Relaxed structures from a DFT study of Y on Al's site at the threading screw (c-type) dislocation in AlN (P63mc)

They can include metastable forms and reference structures, such as a clean host or a free molecule. Learned potentials proposed many of the starting structures, and made any amorphous part.

The defect in the dipole's cell (Al335N336Y), relaxed in r2SCAN:
672
Lattice="17.0646 -18.8737 2.4891 20.2065 18.8737 -2.4891 0 0 9.9566" pbc="T T T"
N 26.645 11.691 -1.42
N 17.38 11.669 -1.329
N 15.841 14.327 -1.315
N 20.461 11.692 -1.205
N 23.553 11.701 -1.237
N 18.912 14.404 -1.102
N 22.008 14.407 -1.052
Al 14.231 9.884 -1.022
Al 26.672 9.891 -0.876
Al 15.802 7.22 -0.821
Al 17.354 9.88 -0.764
Al 15.797 12.536 -0.827
N 20.454 17.109 -0.801
Al 25.106 7.21 -0.749
Al 20.455 9.887 -0.652
Al 23.558 9.898 -0.691
Al 25.119 12.585 -0.677
Al 17.346 4.504 -0.551
Al 18.901 7.188 -0.643
Al 22.009 7.19 -0.617
Al 18.9 12.583 -0.624
Al 22.007 12.589 -0.575
Al 20.45 4.496 -0.457
Al 23.565 4.492 -0.506
Al 17.339 15.273 -0.52
Al 20.454 15.279 -0.393
Al 18.89 1.809 -0.221
Al 21.991 1.801 -0.209
N 4.919 4.505 -0.11
N 31.133 1.825 0.043
Al 23.494 -0.904 0.134
Al 1.806 0.887 0.084
Al 4.902 0.885 0.087
Al 35.963 0.887 0.126
N 7.984 4.614 0.095
Al 14.112 -0.917 0.203
Al 7.943 0.927 0.249
N 9.336 2.076 0.175
N 32.846 4.525 0.202
Al 26.53 -0.995 0.286
Al 32.775 0.924 0.255
N 9.601 7.203 0.403
Al 15.766 -3.575 0.499
Al 25.059 -3.625 0.533
Al 6.458 3.595 0.48
N 11.158 9.887 0.545
N 11.067 -4.492 0.601
Al 29.616 -1.498 0.638
N 11.161 4.503 0.589
N 29.772 -4.509 0.675
Al 11.064 1.501 0.675
N 29.743 4.565 0.662
Al 12.665 -3.521 0.828
Al 7.982 6.346 0.808
N 12.712 7.201 0.761
Al 26.596 -6.362 0.897
Al 31.322 3.563 0.89
Al 9.45 3.772 0.883
N 28.19 7.211 0.881
N 14.26 9.896 0.88
Al 28.055 -3.777 0.955
N 12.872 1.963 1.04
N 26.631 9.89 1.023
N 7.979 -4.478 1.054
N 31.453 -1.939 1.09
N 26.56 4.545 1.099
N 14.281 4.553 1.1
N 15.818 7.208 1.079
N 25.064 7.217 1.143
N 17.365 9.894 1.134
N 15.812 12.589 1.068
Al 11.134 -6.275 1.18
N 9.564 -1.73 1.22
Al 11.12 6.302 1.168
N 20.451 9.894 1.248
N 23.533 9.909 1.207
N 25.09 12.603 1.225
Al 9.578 -8.978 1.317
Al 29.737 -6.303 1.27
N 4.903 -4.47 1.344
N 17.344 4.473 1.349
Al 29.811 6.342 1.283
N 18.903 7.18 1.256
N 21.994 7.183 1.285
Al 12.674 8.995 1.319
N 18.908 12.605 1.275
N 21.996 12.608 1.324
N 28.097 1.893 1.414
N 20.44 4.472 1.444
N 23.54 4.469 1.402
N 17.36 15.311 1.375
Al 8.018 -6.291 1.549
Al 9.566 -3.61 1.509
N 6.432 -1.771 1.525
Al 28.225 9.005 1.465
Al 14.222 11.685 1.475
N 20.453 15.306 1.505
Al 31.321 -3.661 1.613
N 34.4 -1.746 1.625
N 15.761 1.749 1.585
N 25.016 1.753 1.597
Al 12.703 3.682 1.561
Al 28.213 3.815 1.554
Al 14.237 6.343 1.578
Al 26.644 6.345 1.641
Al 15.788 9.004 1.623
N 3.353 -1.767 1.665
N 18.864 1.769 1.679
N 21.954 1.767 1.691
Al 25.098 9.006 1.717
Al 17.345 11.681 1.748
Al 26.653 11.664 1.664
Al 15.787 14.366 1.734
Al 17.335 6.296 1.817
Al 18.896 8.985 1.802
Al 22.001 8.991 1.836
Al 23.552 11.694 1.841
Al 6.47 -3.604 1.914
Al 15.77 3.607 1.92
Al 20.445 6.291 1.917
Al 23.556 6.296 1.865
Al 20.449 11.686 1.871
N 17.293 -0.929 1.998
N 20.406 -0.928 1.994
N 23.499 -0.947 2.041
N 1.807 0.926 1.984
N 4.907 0.931 1.992
N 35.967 0.935 2.019
Al 25.112 3.598 1.967
Al 18.892 14.381 1.975
Al 22.003 14.383 2.025
Al 3.359 -3.597 2.073
N 14.089 -0.973 2.123
N 26.515 -1.046 2.133
N 7.95 0.942 2.114
Al 29.463 0.855 2.055
Al 18.879 3.6 2.083
Al 21.988 3.596 2.101
Al 7.886 -0.884 2.221
Al 32.766 -0.934 2.229
Al 10.674 -0.715 2.202
Al 14.129 0.949 2.193
N 32.792 0.989 2.162
N 18.875 -14.375 2.327
N 18.865 -3.614 2.266
N 21.974 -3.628 2.288
Al 4.896 -0.909 2.333
N 29.429 -0.872 2.296
Al 26.379 0.736 2.31
Al 17.303 0.91 2.344
Al 20.451 17.072 2.271
N 15.755 -14.366 2.417
N 20.426 -6.304 2.444
N 25.075 -3.665 2.435
N 15.751 -3.613 2.393
Al 1.803 -0.907 2.371
Al 35.959 -0.904 2.365
Al 20.404 0.905 2.382
Al 23.47 0.892 2.387
N 10.978 1.001 2.437
N 6.477 3.62 2.385
N 17.324 -11.684 2.511
N 20.431 -11.683 2.484
N 18.877 -8.991 2.521
N 17.32 -6.297 2.495
N 23.537 -6.327 2.541
N 23.526 -11.652 2.605
N 15.775 -8.992 2.632
N 21.98 -8.99 2.555
N 14.216 -11.662 2.688
N 25.102 -9.005 2.738
N 14.214 -6.327 2.692
N 12.638 -3.673 2.732
Al 15.734 -1.764 2.733
Al 18.854 -1.786 2.675
Al 21.949 -1.801 2.698
Al 3.36 1.783 2.671
N 9.556 3.696 2.742
N 8.028 6.323 2.708
N 26.648 -6.333 2.795
N 28.179 -3.675 2.819
Al 25.016 -1.842 2.838
Al 6.439 1.786 2.773
Al 34.427 1.779 2.772
N 31.333 3.738 2.778
Al 17.324 -15.291 2.87
Al 20.426 -15.295 2.852
N 12.656 -8.971 2.883
Al 20.417 -4.489 2.922
Al 14.222 -15.284 3.037
Al 18.881 -12.598 3.031
N 11.099 -11.644 2.983
Al 17.323 -4.478 2.972
Al 23.512 -4.514 3.012
Al 9.494 1.852 3.044
Al 4.912 4.483 2.966
Al 15.784 -12.589 3.131
Al 21.974 -12.59 3.08
Al 17.338 -9.896 3.144
Al 20.427 -9.894 3.109
Al 18.879 -7.188 3.075
Al 21.968 -7.192 3.104
N 11.088 -6.29 3.08
Al 28.131 -1.808 3.1
N 11.162 6.276 3.069
Al 23.515 -9.877 3.226
N 9.54 -8.974 3.215
Al 15.793 -7.198 3.196
N 29.782 -6.277 3.171
Al 14.243 -4.529 3.179
Al 7.979 4.521 3.228
Al 32.928 4.573 3.248
N 29.808 6.421 3.175
N 12.713 8.969 3.219
Al 14.24 -9.877 3.324
Al 25.069 -7.207 3.284
Al 26.6 -4.524 3.293
Al 12.725 -1.951 3.32
Al 31.484 2.001 3.343
N 28.142 4.161 3.331
Al 12.686 -12.565 3.371
N 7.957 -6.32 3.449
N 9.424 -3.717 3.379
N 28.199 9.03 3.362
N 14.269 11.669 3.372
Al 26.636 -9.881 3.477
Al 12.686 -7.184 3.478
N 31.325 -3.529 3.522
N 12.671 3.523 3.458
N 14.253 6.271 3.472
N 26.576 6.451 3.534
Al 9.568 7.189 3.474
N 15.813 8.974 3.521
Al 11.139 -9.866 3.62
Al 28.188 -7.19 3.586
N 25.067 9.037 3.617
Al 11.126 9.882 3.626
N 17.378 11.669 3.643
N 26.635 11.688 3.565
N 15.856 14.356 3.618
Al 11.102 -4.502 3.667
N 29.789 1.353 3.735
Al 11.076 4.497 3.687
Al 29.841 4.636 3.726
N 17.352 6.268 3.716
N 18.911 8.971 3.701
N 22 8.983 3.738
N 23.545 11.715 3.742
Al 9.571 -7.193 3.836
Al 29.708 -4.487 3.759
N 6.428 -3.571 3.823
N 10.962 -1.368 3.8
N 15.788 3.564 3.81
N 20.449 6.271 3.817
N 23.544 6.273 3.77
N 20.46 11.69 3.772
N 25.159 3.549 3.892
Al 12.665 7.188 3.851
Al 28.239 7.242 3.933
N 18.918 14.395 3.877
N 22.011 14.41 3.927
N 3.34 -3.568 3.972
N 18.89 3.573 3.982
N 21.997 3.569 4.001
Al 14.229 9.879 3.96
N 7.905 -0.864 4.068
N 14.118 0.868 4.107
Y 27.83 2.169 4.105
Al 26.662 9.896 4.106
Al 15.801 12.552 4.135
Al 7.968 -4.586 4.171
Al 9.287 -2.05 4.204
N 4.884 -0.874 4.232
N 32.817 -0.851 4.153
N 26.319 0.629 4.174
N 17.296 0.877 4.236
Al 14.198 4.487 4.154
Al 26.623 4.741 4.229
Al 15.779 7.188 4.157
Al 25.066 7.272 4.242
Al 17.345 9.874 4.211
N 20.476 17.108 4.173
N 1.799 -0.876 4.27
N 35.967 -0.868 4.259
N 20.395 0.875 4.28
N 23.434 0.853 4.286
Al 12.447 1.764 4.261
Al 18.889 7.184 4.333
Al 20.448 9.885 4.325
Al 23.542 9.918 4.291
Al 25.117 12.593 4.302
Al 4.902 -4.496 4.423
Al 31.293 -1.854 4.421
Al 17.316 4.494 4.425
Al 21.997 7.19 4.362
Al 18.901 12.577 4.354
Al 22.003 12.595 4.404
Al 20.441 4.497 4.519
Al 23.57 4.487 4.461
Al 17.354 15.263 4.459
N 15.799 -1.82 4.628
N 18.88 -1.815 4.573
N 21.977 -1.834 4.597
N 3.391 1.811 4.571
Al 15.698 1.805 4.605
Al 20.46 15.279 4.583
N 25.086 -1.899 4.739
Al 3.35 -1.804 4.75
Al 6.434 -1.805 4.663
Al 34.387 -1.799 4.654
N 6.526 1.808 4.674
N 34.492 1.84 4.665
N 17.323 -15.257 4.769
N 20.433 -15.262 4.752
N 20.43 -4.51 4.822
Al 24.982 1.729 4.76
Al 18.843 1.808 4.751
Al 21.932 1.806 4.787
N 14.215 -15.241 4.931
N 18.884 -12.578 4.93
N 17.328 -4.505 4.871
N 23.541 -4.539 4.914
N 9.71 1.854 4.902
N 4.946 4.496 4.868
N 15.776 -12.565 5.03
N 21.99 -12.574 4.98
N 17.335 -9.892 5.044
N 20.436 -9.89 5.01
N 18.882 -7.198 4.974
N 21.987 -7.204 5.004
N 28.317 -1.851 4.988
N 23.544 -9.883 5.125
N 15.792 -7.217 5.093
N 14.268 -4.602 5.074
Al 17.34 -0.881 5.071
Al 20.427 -0.891 5.072
Al 23.528 -0.919 5.118
Al 1.834 0.887 5.063
Al 4.943 0.882 5.077
Al 36.022 0.89 5.099
N 8.063 4.511 5.118
N 32.932 4.648 5.148
Al 17.325 -17.087 5.172
N 14.224 -9.857 5.222
N 25.108 -7.216 5.181
N 26.68 -4.539 5.183
N 12.91 -2.066 5.153
Al 26.679 -0.983 5.246
Al 14.303 -0.92 5.23
Al 8.136 0.922 5.178
N 31.649 2.131 5.171
N 12.682 -12.502 5.261
Al 18.884 -3.582 5.346
Al 33.001 0.958 5.298
Al 18.883 -14.394 5.406
N 26.672 -9.894 5.375
N 12.659 -7.179 5.379
Al 21.981 -3.6 5.367
N 9.614 7.188 5.371
Al 15.789 -14.385 5.498
N 11.117 -9.834 5.519
N 28.239 -7.211 5.484
Al 20.432 -6.286 5.524
Al 15.793 -3.589 5.46
Al 25.078 -3.636 5.535
Al 6.483 3.578 5.474
N 11.16 9.872 5.524
Al 17.345 -11.692 5.591
Al 20.432 -11.692 5.563
Al 18.888 -8.988 5.599
Al 21.976 -8.988 5.638
Al 17.344 -6.283 5.57
Al 23.529 -6.305 5.626
N 11.089 -4.487 5.566
Al 29.941 1.453 5.599
N 11.182 4.498 5.58
N 29.759 4.505 5.649
Al 23.517 -11.676 5.694
Al 15.809 -8.991 5.713
N 9.542 -7.177 5.736
N 29.822 -4.516 5.651
Al 11.181 -1.495 5.653
N 12.709 7.186 5.748
Al 14.261 -11.652 5.762
Al 25.082 -8.998 5.817
Al 14.277 -6.332 5.787
Al 9.585 3.525 5.805
Al 8.022 6.289 5.779
N 28.199 7.218 5.84
Al 26.64 -6.311 5.867
Al 12.801 -3.761 5.861
Al 28.204 -3.555 5.858
Al 31.472 3.776 5.941
N 14.264 9.875 5.858
Al 12.702 -8.962 5.964
N 9.373 -1.952 6.016
N 14.27 4.484 6.036
N 26.647 9.909 6.006
N 15.85 12.531 6.034
Al 11.181 -11.612 6.085
Al 11.135 -6.285 6.144
N 7.966 -4.539 6.074
N 26.642 4.551 6.139
N 15.814 7.184 6.052
N 25.08 7.219 6.139
N 17.373 9.868 6.109
N 12.682 1.736 6.203
N 28.046 1.894 6.194
Al 11.118 6.28 6.159
Al 29.792 6.313 6.239
N 18.908 7.173 6.234
N 20.457 9.89 6.227
N 23.542 9.912 6.19
N 25.104 12.614 6.201
Al 9.587 -8.966 6.291
Al 29.738 -6.294 6.259
N 4.902 -4.461 6.322
N 31.412 -1.83 6.284
N 17.347 4.475 6.327
N 22.001 7.181 6.263
Al 12.677 8.981 6.298
N 18.919 12.593 6.256
N 22.006 12.608 6.304
N 20.452 4.469 6.421
N 23.558 4.465 6.361
Al 28.236 9.007 6.439
Al 14.238 11.664 6.442
N 17.381 15.294 6.368
Al 9.544 -3.671 6.537
N 15.811 1.777 6.509
Al 12.683 3.616 6.49
Al 14.232 6.297 6.531
N 20.47 15.306 6.482
Al 8.013 -6.327 6.552
Al 31.331 -3.687 6.588
N 34.468 -1.775 6.557
N 6.481 -1.74 6.559
N 25.098 1.729 6.642
Al 28.208 3.646 6.65
Al 26.671 6.355 6.635
Al 15.79 8.984 6.596
Al 26.679 11.695 6.641
N 3.372 -1.762 6.651
N 18.886 1.771 6.652
N 21.984 1.766 6.685
Al 25.111 9.016 6.701
Al 17.366 11.648 6.727
Al 15.848 14.274 6.739
Al 17.339 6.293 6.795
Al 23.562 6.291 6.841
Al 18.904 8.975 6.78
Al 22.009 8.989 6.814
Al 23.566 11.699 6.82
Al 6.476 -3.597 6.894
Al 15.778 3.61 6.897
Al 25.123 3.59 6.945
Al 20.452 6.288 6.896
Al 20.46 11.682 6.85
N 17.339 -0.928 6.976
N 20.437 -0.927 6.972
N 23.545 -0.946 7.011
N 1.835 0.928 6.963
N 4.952 0.934 6.971
N 36.015 0.936 7.003
Al 18.915 14.372 6.954
Al 22.019 14.384 7.004
N 17.351 -17.055 7.07
Al 3.364 -3.592 7.055
N 14.297 -0.937 7.095
Al 30.158 -0.842 7.109
N 8.158 0.981 7.098
Al 18.89 3.601 7.057
Al 22.005 3.597 7.083
N 18.882 -3.613 7.246
N 26.735 -1.009 7.173
Al 8.113 -0.941 7.168
Al 11.572 0.718 7.183
Al 14.358 0.89 7.204
Al 26.756 0.903 7.242
N 32.999 0.943 7.15
N 18.892 -14.373 7.306
N 21.99 -3.626 7.266
Al 4.935 -0.905 7.317
Al 33.004 -0.882 7.26
Al 36.001 -0.904 7.345
Al 17.344 0.912 7.319
N 30.096 0.87 7.273
Al 20.476 17.071 7.255
N 15.785 -14.353 7.397
N 20.435 -6.305 7.423
N 25.103 -3.655 7.426
N 15.775 -3.615 7.366
N 11.268 -0.998 7.418
Al 1.823 -0.905 7.351
Al 20.432 0.905 7.362
Al 23.538 0.89 7.364
N 6.499 3.617 7.37
N 17.337 -11.677 7.49
N 20.443 -11.687 7.463
N 18.885 -8.991 7.499
N 21.991 -8.998 7.536
N 17.331 -6.298 7.471
N 23.545 -6.323 7.524
N 23.551 -11.685 7.589
N 15.786 -8.98 7.612
Al 3.387 1.784 7.646
N 14.242 -11.624 7.663
N 25.105 -9.017 7.713
N 14.231 -6.314 7.687
N 12.697 -3.689 7.721
Al 18.884 -1.785 7.656
Al 21.981 -1.797 7.672
Al 6.511 1.769 7.709
N 9.613 3.68 7.71
N 8.04 6.333 7.67
Al 17.343 -15.289 7.849
Al 20.444 -15.296 7.83
N 26.656 -6.362 7.757
N 28.221 -3.726 7.752
Al 15.807 -1.782 7.755
Al 25.092 -1.804 7.757
Al 34.485 1.798 7.794
N 31.341 3.665 7.813
N 12.66 -8.962 7.865
Al 17.338 -4.483 7.948
Al 20.43 -4.489 7.9
Al 4.923 4.476 7.948
Al 14.248 -15.264 7.996
Al 18.89 -12.597 8.01
N 11.112 -11.638 7.99
N 11.093 -6.265 8.046
Al 23.526 -4.504 7.994
Al 12.754 -1.845 8.025
Al 15.795 -12.577 8.107
Al 21.986 -12.6 8.062
Al 17.344 -9.892 8.125
Al 20.433 -9.896 8.089
Al 18.886 -7.189 8.053
Al 21.976 -7.195 8.083
Al 31.375 1.799 8.086
N 11.166 6.297 8.06
N 29.746 6.294 8.139
Al 23.526 -9.898 8.202
N 9.546 -8.955 8.194
Al 15.805 -7.191 8.184
N 29.783 -6.313 8.161
Al 26.618 -4.561 8.227
Al 14.272 -4.513 8.208
Al 8.008 4.535 8.156
N 12.715 8.981 8.197
Al 14.251 -9.856 8.307
Al 25.073 -7.22 8.255
Al 28.111 -1.994 8.308
Al 9.522 1.959 8.298
Al 32.924 4.518 8.272
N 28.2 8.991 8.341
N 14.268 11.67 8.343
Al 12.729 -12.507 8.368
N 7.999 -6.261 8.447
N 31.446 -3.753 8.45
N 9.578 -3.515 8.434
N 12.825 3.723 8.36
N 14.293 6.327 8.432
Al 26.637 -9.898 8.453
Al 12.689 -7.175 8.453
N 26.642 6.304 8.524
Al 9.569 7.192 8.457
N 15.823 8.993 8.497
Al 11.137 -9.858 8.606
Al 28.187 -7.208 8.569
N 28.192 3.559 8.555
Al 11.148 4.511 8.646
N 25.093 8.997 8.596
Al 11.123 9.878 8.603
Al 11.175 -4.487 8.665
Al 29.758 -4.52 8.732
Al 29.828 4.514 8.743
N 17.365 6.277 8.697
N 23.55 6.267 8.741
N 18.918 8.973 8.681
N 22.006 8.981 8.715
Al 9.588 -7.175 8.827
N 6.461 -3.555 8.784
N 29.881 -1.422 8.754
N 11.284 1.372 8.781
N 15.819 3.577 8.806
N 25.09 3.554 8.84
N 20.458 6.271 8.796
Al 12.682 7.203 8.817
Al 28.237 7.202 8.938
N 3.361 -3.567 8.953
N 18.907 3.573 8.957
N 22.002 3.571 8.983
Al 8.05 -4.477 9.128
N 8.123 -0.86 9.082
N 32.964 -0.871 9.108
N 14.34 0.869 9.051
Al 31.567 -2.05 9.228
Al 9.794 -1.756 9.236
N 1.822 -0.876 9.249
N 4.939 -0.873 9.209
N 35.999 -0.873 9.244
N 26.703 0.84 9.183
N 17.359 0.878 9.217
Al 12.958 2.057 9.185
Al 26.641 4.534 9.193
Al 14.28 4.594 9.153
N 20.438 0.874 9.258
N 23.537 0.858 9.255
Al 4.933 -4.485 9.398
N 3.357 1.812 9.545
Al 28.175 1.897 9.485
N 25.018 -1.859 9.645
Al 6.541 -1.797 9.579
N 18.853 -1.812 9.555
N 21.955 -1.826 9.571
N 6.445 1.825 9.604
Al 15.81 1.811 9.646
Al 25.114 1.787 9.644
N 17.334 -15.256 9.749
N 20.445 -15.261 9.729
Al 3.385 -1.802 9.721
N 15.722 -1.806 9.656
Al 34.447 -1.807 9.684
N 34.375 1.822 9.695
N 17.301 -4.498 9.85
N 20.416 -4.507 9.8
N 14.226 -15.242 9.901
N 18.883 -12.575 9.909
N 23.522 -4.531 9.89
N 12.54 -1.849 9.883
N 15.773 -12.562 10.007
N 21.993 -12.58 9.961
N 17.324 -9.884 10.024
N 20.431 -9.889 9.988
N 18.87 -7.194 9.954
N 21.977 -7.203 9.981
N 23.536 -9.891 10.099
N 15.764 -7.192 10.08
N 26.594 -4.639 10.125
N 14.187 -4.507 10.098
N 27.912 -2.128 10.115
Al 17.303 -0.879 10.06
Al 20.409 -0.89 10.05
Al 17.351 -17.085 10.155
N 14.212 -9.865 10.205
N 25.081 -7.245 10.154
N 12.671 -12.545 10.266
N 12.639 -7.183 10.35
Al 18.867 -3.581 10.324
Al 21.966 -3.595 10.344
Al 18.89 -14.392 10.384
N 26.667 -9.895 10.354
Al 15.792 -14.38 10.471
Al 20.432 -11.692 10.541
N 11.097 -9.869 10.501
N 28.222 -7.216 10.471
Al 20.423 -6.284 10.501
Al 17.34 -11.687 10.569
Al 18.882 -8.985 10.578
Al 21.972 -8.988 10.613
Al 17.329 -6.277 10.553
Al 23.519 -6.305 10.598
Al 23.52 -11.681 10.663
Al 15.791 -8.98 10.693
N 9.543 -7.181 10.723
Al 14.249 -11.665 10.75
Al 25.069 -9.013 10.795
Al 14.231 -6.285 10.759
Al 12.684 -8.972 10.942
Al 11.136 -11.667 11.045
N 17.309 -17.059 12.055
